DFT results

BiHgO3 (R3)
functional: DFT (r2SCAN)
ion-clamped dielectric constant (r²SCAN): 7.56

tetragonal Al16C8TeS7 (I-4)
functional: DFT (r2SCAN)
ion-clamped dielectric constant (r²SCAN): 6.29

cubic ordered GaAs0.25P0.75 (P-43m)
functional: DFT (r2SCAN)
ion-clamped dielectric constant (r²SCAN): 9.82

monoclinic HfTl2Te3 (P21/m)
functional: DFT (r2SCAN)
ion-clamped dielectric constant (r²SCAN): 11.59

monoclinic In8Te12S3 (C2/c)
functional: DFT (r2SCAN)
ion-clamped dielectric constant (r²SCAN): 11.08

Cu2BeSiTe4 (I-42m)
functional: DFT (r2SCAN)
ion-clamped dielectric constant (r²SCAN): 10.72

monoclinic CdPb3K8Cl16 (C2/m)
functional: DFT (r2SCAN)
ion-clamped dielectric constant (r²SCAN): 2.85

AgCd2GaTe4 (I-42m)
functional: DFT (r2SCAN)
ion-clamped dielectric constant (r²SCAN): 8.51

sulvanite-type Cu3TaS4 (P-43m)
functional: DFT (r2SCAN)
ion-clamped dielectric constant (r²SCAN): 5.53

monoclinic Sn2K2Se5 (C2/c)
functional: DFT (r2SCAN)
ion-clamped dielectric constant (r²SCAN): 6.43

rhombohedral SrSnO3 (strontium tin oxide) (R-3)
functional: DFT (r2SCAN)
ion-clamped dielectric constant (r²SCAN): 3.55

cristobalite-like germanium(IV) selenide (I-42d)
functional: DFT (r2SCAN)
ion-clamped dielectric constant (r²SCAN): 6.88

hexagonal Sn2CaP2 (P63/mmc)
functional: DFT (r2SCAN)
ion-clamped dielectric constant (r²SCAN): 9.10

rhombohedral Ba2SrAs2O8 (R-3m)
functional: DFT (r2SCAN)
ion-clamped dielectric constant (r²SCAN): 3.25

TlCaHfF7 (Cmcm)
functional: DFT (r2SCAN)
ion-clamped dielectric constant (r²SCAN): 2.42

SnGeS3 (P21/c)
functional: DFT (r2SCAN)
ion-clamped dielectric constant (r²SCAN): 7.18

tetragonal calcium titanium oxide (I4/mcm)
functional: DFT (r2SCAN)
ion-clamped dielectric constant (r²SCAN): 5.65
experiment: CaTiO3 (Pnma): electronic permittivity 6 (from n squared)

monoclinic ZnGeO3 (zinc metagermanate) (C2/c)
functional: DFT (r2SCAN)
ion-clamped dielectric constant (r²SCAN): 3.73

Sc2GeTe4 (C2/m)
functional: DFT (r2SCAN)
ion-clamped dielectric constant (r²SCAN): 14.78

cubic ordered Mg0.125Cd0.875Te (F-43m)
functional: DFT (r2SCAN)
ion-clamped dielectric constant (r²SCAN): 7.08

monoclinic HfCu2Ba2Se5 (C2/m)
functional: DFT (r2SCAN)
ion-clamped dielectric constant (r²SCAN): 8.35

orthorhombic GaZnAgS3 (C2221)
functional: DFT (r2SCAN)
ion-clamped dielectric constant (r²SCAN): 6.01

tetragonal Be2GeSiN4 (I-4)
functional: DFT (r2SCAN)
ion-clamped dielectric constant (r²SCAN): 4.60

monoclinic C4P2F12 (P21/c)
functional: DFT (r2SCAN)
ion-clamped dielectric constant (r²SCAN): 2.25

rhombohedral Cd2P2Se6 (cadmium phosphorus triselenide) (R-3)
functional: DFT (r2SCAN)
ion-clamped dielectric constant (r²SCAN): 7.71

HfSiO4 (I41/amd)
functional: DFT (r2SCAN)
ion-clamped dielectric constant (r²SCAN): 3.70
experiment: HfSiO4 (phase not stated): electronic permittivity 3.8

cubic RbAlO2 (rubidium aluminate) (Fd-3m)
functional: DFT (r2SCAN)
ion-clamped dielectric constant (r²SCAN): 2.67

Bi6WO12 (R-3)
functional: DFT (r2SCAN)
ion-clamped dielectric constant (r²SCAN): 6.06

orthorhombic Tm2BaTe4 (Pnma)
functional: DFT (r2SCAN)
ion-clamped dielectric constant (r²SCAN): 7.49

monoclinic GeSeS (P21/c)
functional: DFT (r2SCAN)
ion-clamped dielectric constant (r²SCAN): 5.71

cubic PaNaO3 (Pm-3m)
functional: DFT (r2SCAN)
ion-clamped dielectric constant (r²SCAN): 3.98

zircon-type ScVO4 (I41/amd)
functional: DFT (r2SCAN)
ion-clamped dielectric constant (r²SCAN): 4.68